{"compound": "Sr2Ca6IrPd", "space_group": "Fm-3m", "system": "neutral Sr vacancy, 30-atom cell", "method": "DFT (r2SCAN)", "average outward relaxation of the first-neighbor shell around the defect [Å]": -0.050, "greatest distance moved by any host atom [Å]": 0.075}
{"compound": "tetragonal ScAl2Si", "space_group": "I-4m2", "system": "v_Al^0 defect (site 2 of 2), 36-atom supercell", "method": "DFT (r2SCAN)", "average outward relaxation of the first-neighbor shell around the defect [Å]": -0.105, "greatest distance moved by any host atom [Å]": 0.470}
{"compound": "tetragonal Ti3Ru2", "space_group": "P4/mmm", "system": "v_Ti^0 defect (site 4 of 4), 40-atom supercell", "method": "DFT (r2SCAN)", "average outward relaxation of the first-neighbor shell around the defect [Å]": 0.015, "greatest distance moved by any host atom [Å]": 0.104}
{"compound": "tetragonal MgYPd5P2", "space_group": "P4/mmm", "system": "v_Pd^0 defect (14-fold site), 36-atom supercell", "method": "DFT (r2SCAN)", "average outward relaxation of the first-neighbor shell around the defect [Å]": -0.012, "greatest distance moved by any host atom [Å]": 0.050}
{"compound": "rhombohedral YZr2Cu9", "space_group": "R-3m", "system": "v_Cu^0 defect (site 2 of 3), 36-atom supercell", "method": "DFT (r2SCAN)", "average outward relaxation of the first-neighbor shell around the defect [Å]": -0.031, "greatest distance moved by any host atom [Å]": 0.204}
{"compound": "NbRhCu4", "space_group": "F-43m", "system": "neutral Nb-on-Rh antisite, 24-atom cell", "method": "DFT (r2SCAN)", "average outward relaxation of the first-neighbor shell around the defect [Å]": 0.018, "greatest distance moved by any host atom [Å]": 0.046}
{"compound": "KC2N2I", "space_group": "C2/m", "system": "neutral K vacancy, 24-atom cell", "method": "DFT (r2SCAN)", "average outward relaxation of the first-neighbor shell around the defect [Å]": 0.284, "greatest distance moved by any host atom [Å]": 0.370}
{"compound": "K2N4TiW", "space_group": "I-4", "system": "neutral antisite titanium on the potassium sublattice (site 1 of 2), 40 atoms/cell", "method": "DFT (r2SCAN)", "average outward relaxation of the first-neighbor shell around the defect [Å]": -0.438, "greatest distance moved by any host atom [Å]": 0.462}
{"compound": "tetragonal IrCu7", "space_group": "P4/mmm", "system": "v_Ir^0 defect, 32-atom supercell", "method": "DFT (r2SCAN)", "average outward relaxation of the first-neighbor shell around the defect [Å]": -0.042, "greatest distance moved by any host atom [Å]": 0.044}
{"compound": "hexagonal Y3CoAlS7", "space_group": "P63", "system": "Al_Y^0 defect, 24-atom supercell", "method": "DFT (PBEsol)", "average outward relaxation of the first-neighbor shell around the defect [Å]": -0.152, "greatest distance moved by any host atom [Å]": 0.484}
{"compound": "rhombohedral Zr4N3", "space_group": "R3m", "system": "v_N^0 defect (site 3 of 3), 28-atom supercell", "method": "DFT (r2SCAN)", "average outward relaxation of the first-neighbor shell around the defect [Å]": 0.035, "greatest distance moved by any host atom [Å]": 0.073}
{"compound": "tetragonal Nb2PtPd9", "space_group": "P4/mmm", "system": "v_Nb^0 defect, 24-atom supercell", "method": "DFT (r2SCAN)", "average outward relaxation of the first-neighbor shell around the defect [Å]": -0.006, "greatest distance moved by any host atom [Å]": 0.221}
{"compound": "monoclinic Ti10PdSb5", "space_group": "C2", "system": "v_Sb^0 defect (next to 10 Ti), 32-atom supercell", "method": "DFT (r2SCAN)", "average outward relaxation of the first-neighbor shell around the defect [Å]": -0.114, "greatest distance moved by any host atom [Å]": 0.380}
{"compound": "orthorhombic NbCoAl", "space_group": "Amm2", "system": "Co_Nb^0 defect (next to 5 Al, 7 Co and 4 Nb), 36-atom supercell", "method": "DFT (r2SCAN)", "remark": "doubtful", "average outward relaxation of the first-neighbor shell around the defect [Å]": -0.030, "greatest distance moved by any host atom [Å]": 0.158}
{"compound": "tetragonal CsCuC2", "space_group": "P42/mmc", "system": "v_C^0 defect, 32-atom supercell", "method": "DFT (r2SCAN)", "average outward relaxation of the first-neighbor shell around the defect [Å]": -0.597, "greatest distance moved by any host atom [Å]": 0.597}
{"compound": "tetragonal Pt2Pd", "space_group": "I4/mmm", "system": "v_Pt^0 defect, 27-atom supercell", "method": "DFT (r2SCAN)", "average outward relaxation of the first-neighbor shell around the defect [Å]": -0.058, "greatest distance moved by any host atom [Å]": 0.077}